Computed values

Formula	Symmetry	Case	Functional	Remark	Result
tetragonal Ga3SbS4	I4/mmm	neutral S vacancy (next to 5 Ga and 1 Sb), relative to the pure elements, supercell of 32 atoms	PET-OMat-S (machine-learned potential)	-	energy of formation 0.46 eV
orthorhombic Al4Tb	Imma	-	DFT (PBEsol)	-	volume 18.4 Å³/atom
orthorhombic Na9SbP2	Immm	-	revPBE+D3	-	heat of formation -0.36 eV per atom
rhombohedral Zn2Cd3O5	R-3m	-	DFT (PBEsol)	-	lattice constant a 3.183 angstrom; lattice parameter c 39.54 angstrom
triclinic SiO2	P1	B replacing Si (site 1 of 4), substituted fraction x = 1/8	r2SCAN meta-GGA	doubtful: it includes the strain energy of another functional's geometry	ΔE_sub 4.44 eV
rhombohedral MoTiSr2BaO8	R3m	-	DFT (PBEsol)	doubtful	direction-averaged hole mass mh (harmonic mean) 1.562 m_e
trigonal IrRu2	P-3m1	-	PET-OMat-S (machine-learned potential)	-	volume 14.0 Å³/atom
orthorhombic YbSi	Cmcm	neutral Yb vacancy, supercell of 32 atoms, under silicon-rich conditions	SevenNet-0 (machine-learned potential)	-	energy of formation 0.97 eV
monoclinic GaAlIn3N2As3 (010)	Cm	3.9 Å slab	DFT-LDA	-	valence band maximum below the vacuum level 5.55 eV
orthorhombic In3P2As	Imm2	neutral As vacancy, simulation box of 30 atoms	DFT (PBEsol)	-	average outward movement of the atoms coordinating the defect site -0.292 angstrom; max. displacement of host atoms 0.536 angstrom
cubic GdS (110)	Fm-3m	7.8 Å slab	r2SCAN meta-GGA	not the ground state	WF 2.95 eV
trigonal Zr2SSe2Te	P3m1	-	DFT (PBEsol)	-	calculated E_LUMO − E_HOMO 0.000 eV
trigonal Sn2SeS3	P-3m1	-	PET-OMat-S+D3(BJ) (machine-learned potential)	-	heat of formation -0.50 eV per atom
monoclinic Ni2GeSi (010)	P2_1/m	3.4 Å slab	DFT (PBE)	-	WF 4.53 eV
Ag2InAlSe4	I-4	(100) surface, 15.0 Å film	DFT (PBEsol)	-	valence band maximum below the vacuum level 5.77 eV
rhombohedral Co17Th2	-	-	DFT (PBEsol)	-	D(E) averaged from about 0.4 eV below to about 0.4 eV above EF 1.231 states/eV per atom; spin polarisation of the electronic states near the Fermi level -57.28 %; largest atomic spin magnetic moment 1.615 μ_B
Au3Li	Pm-3m	(111) surface, 6.9 Å film	r2SCAN+D3(BJ)	doubtful	D(E) averaged from about 0.2 eV below to about 0.2 eV above EF 0.396 states/eV per atom
tetragonal SnTiSrBaO6	I-4	-	PBE+U	-	conduction-band effective mass 0.48 m_e
Mg3Cd	-	(111) film, about 8 Å thick, with Hg for the outermost Cd	revPBE	-	WF 3.25 eV
MoSSe	-	free-standing 2D crystal	DFT (PBE)	doubtful	valence band maximum below the vacuum level 5.27 eV
epsilon-In2S3 (0001)	-	8.9 Å slab	DFT-LDA	doubtful: it includes the strain energy of another functional's geometry	surface energy 0.18 J m⁻²
CdZn3O4	P3m1	-	DFT-LDA	-	lattice constant a 3.254 angstrom; lattice parameter c 10.80 angstrom
monoclinic WNbS4	Cm	free-standing 2D crystal, 1-layer slab	vdW-DF-cx	doubtful: it includes the strain energy of another functional's geometry	heat of formation -1.10 eV per atom
triclinic InAlSe2	P1	-	HSEsol	-	calculated E_gap 2.11 eV